At the r²SCAN+rVV10 level, Tl2HBr3 (No. 15) shows a nearest-neighbour bond length d(H–Br) of 1.70 angstrom and a nearest-neighbour bond length d(Tl–Br) of 3.22 angstrom.

According to r²SCAN+U, NiTa2Te2O10 (No. 2) has a nearest-neighbour bond length d(Ta–O) of 1.83 angstrom, a nearest-neighbour bond length d(Te–O) of 1.91 angstrom and a nearest-neighbour bond length d(Ni–O) of 2.03 angstrom.

At the r2SCAN level, Hf8C4N (No. 166) shows a nearest-neighbour bond length d(Hf–C) of 2.26 angstrom and a nearest-neighbour bond length d(Hf–N) of 2.32 angstrom.

According to r²SCAN+U, NaCrF4 (sodium chromium fluoride) (No. 14) has a nearest-neighbour bond length d(Cr–F) of 1.85 angstrom and a nearest-neighbour bond length d(Na–F) of 2.19 angstrom.